Simulation summary

Task: estimate the ωB97X-D3(BJ) result for the transition state for the gas-phase ligand-exchange reaction BBr3 + Al(C2H5)3 → BBr2CH2CH3 + Al(C2H5)2Br (S = 0 pathway).
Answer: r(B–Br) for the bond being broken 1.96 Å, Mayer bond order of the breaking B–Br bond 1.11, r(Al–C) for the bond being broken 2.01 Å, Mayer bond order of the breaking Al–C bond 0.88, r_B–C (forming bond) 2.59 Å and B–C Mayer bond order (forming bond) 0.21